With AM05, we obtain for a neutral Ti vacancy (V$_\text{Ti}$) (next to 3 C and 3 N) in CNTi$_2$ (R$\bar{3}$m, #166) (32-atom cell, from the pure elements) (remark: doubtful: it includes the strain energy of another functional's geometry) an E$_{form}$ of 6.50 eV.
With GGA-PBE, we obtain for a neutral Cs vacancy in CsHg2 (Fd-3m) (24-atom cell, Hg-rich) an E$_{form}$ of -0.41 eV.
Calculations on a neutral As vacancy (next to 1 Cd, 4 Mg and 2 Zn) in Mg4CdZnAs4 (P1) (30-atom cell, from the pure elements) with GGA-PBEsol yield an E$_{form}$ of 2.15 eV.
With PET-OMat-S (machine-learned potential), we obtain for neutral H in an interstitial position (H$_\text{i}$) in cassiterite (O$_2$Sn) (24-atom cell, Sn-rich) an E$_{form}$ of 0.23 eV.
With GGA-PBE, we obtain for a neutral Hf vacancy (V$_\text{Hf}$) (next to 3 Ge and 4 Si) in ordered Hf$_{0.5}$Ti$_{0.5}$Si$_{0.5}$Ge$_{0.5}$ (P1, #1) (32-atom cell, from the pure elements) (remark: doubtful: it includes the strain energy of another functional's geometry) an E$_{form}$ of 2.32 eV.
With DFT-LDA, we obtain for a neutral Se vacancy (V$_\text{Se}$) in Li$_2$Se (Immm, #71) (under +0.5% of biaxial strain in the (110) plane, 24-atom cell, Li-rich) (remark: doubtful: it includes the strain energy of another functional's geometry) an E$_{form}$ of 0.71 eV.
With GGA-PBE, we obtain for a neutral P vacancy (V$_\text{P}$) in Hf$_2$IPSi$_2$ (P4mm, #99) (24-atom cell, from the pure elements) an E$_{form}$ of 2.09 eV.
Calculations on a neutral Si-on-Ge antisite (next to 1 Ge and 3 Si) in Ge3Si5 (Cmm2) (32-atom cell, Ge-rich) with optB86b-vdW (remark: doubtful: it includes the strain energy of another functional's geometry) yield an E$_{form}$ of -0.12 eV.
Calculations on a neutral Si vacancy (V$_\text{Si}$) in GeSiTi (P2/c, #13) (24-atom cell, from the pure elements) with r²SCAN (remark: doubtful: it includes the strain energy of another functional's geometry) yield an E$_{form}$ of 1.91 eV.
Calculations on a neutral Sn vacancy (V$_\text{Sn}$) (next to 4 Ge) in ordered Sn$_{0.3}$Ge$_{0.3}$Si$_{0.4}$ (Cm, #8) (30-atom cell, from the pure elements) with r²SCAN (remark: doubtful: it includes the strain energy of another functional's geometry) yield an E$_{form}$ of 2.06 eV.
Calculations on a neutral Se vacancy (V$_\text{Se}$) in ordered HgS$_{0.5}$Se$_{0.5}$ (P$\bar{4}$m2, #115) (32-atom cell, from the pure elements) with GGA-PBEsol yield an E$_{form}$ of 1.59 eV.
Calculations on a neutral Te vacancy (site 2 of 2) in In4Te2SeS (P3m1) (32-atom cell, from the pure elements) with PBE+D3(BJ) (remark: doubtful) yield an E$_{form}$ of 1.65 eV.
With PET-MAD-S 1.6 (machine-learned potential), we obtain for neutral antisite Mo on the Al sublattice (Mo$_\text{Al}$) in AlMo$_6$Si (Pm$\bar{3}$, #200) (32-atom cell, from the pure elements) an E$_{form}$ of 1.84 eV.
With GGA-PBEsol, we obtain for a neutral P vacancy (V$_\text{P}$) in CNb$_2$P MAX phase (32-atom cell, from the pure elements) an E$_{form}$ of 2.64 eV.
Calculations on a neutral Te vacancy (V$_\text{Te}$) (site 2 of 2) in ordered GaTe$_{0.5}$Se$_{0.5}$ (P3m1, #156) (32-atom cell, from the pure elements) with DFT-LDA (remark: doubtful: it includes the strain energy of another functional's geometry) yield an E$_{form}$ of 2.42 eV.
With r2SCAN+rVV10, we obtain for a neutral O vacancy (V$_\text{O}$) (site 3 of 4) in Bi$_2$O$_8$TiW (C2, #5) (24-atom cell, from the pure elements) (remark: doubtful: it includes the strain energy of another functional's geometry) an E$_{form}$ of 4.78 eV.
With PET-OMat-S (machine-learned potential), we obtain for a neutral As vacancy (V$_\text{As}$) in AsBeLi (P4/nmm, #129) (48-atom cell, from the pure elements) an E$_{form}$ of 2.74 eV.
Calculations on a neutral Hf vacancy (V$_\text{Hf}$) in Cu3Au-type HfRh$_3$ (32-atom cell, Rh-rich) with GGA-PBE (remark: doubtful) yield an E$_{form}$ of 2.65 eV.
With MACE-MPA-0 (machine-learned potential), we obtain for a neutral O vacancy (V$_\text{O}$) (3-fold site) in Na$_2$O$_3$Zn$_2$ (P2$_1$/c, #14) (28-atom cell, from the pure elements) an E$_{form}$ of 4.00 eV.
With PET-OMat-S (machine-learned potential), we obtain for neutral antisite Al on the As sublattice (Al$_\text{As}$) (site 2 of 6) in AlAs$_6$Ga$_5$ (P3m1, #156) (36-atom cell, from the pure elements) an E$_{form}$ of 2.22 eV.
Calculations on a neutral P vacancy (V$_\text{P}$) in AsPPd$_2$Sr (I4mm, #107) (25-atom cell, from the pure elements) with GGA-PBEsol yield an E$_{form}$ of 1.89 eV.
With SevenNet-0 (machine-learned potential), we obtain for a neutral N vacancy (next to 3 Sc and 3 Y) in Y2Sc3N5 (C2/m) (30-atom cell, from the pure elements) an E$_{form}$ of 3.84 eV.
With rev-vdW-DF2, we obtain for the neutral Se self-interstitial (Se$_\text{i}$) in ordered W$_{0.75}$Mo$_{0.25}$SSe (P1, #1) (24-atom cell, from the pure elements) (remark: doubtful: it includes the strain energy of another functional's geometry) an E$_{form}$ of 3.98 eV.
With r2SCAN+rVV10, we obtain for a neutral Na vacancy (V$_\text{Na}$) in CrNaSe$_2$ (R$\bar{3}$m, #166) (28-atom cell, from the pure elements) (remark: doubtful: it includes the strain energy of another functional's geometry) an E$_{form}$ of 2.54 eV.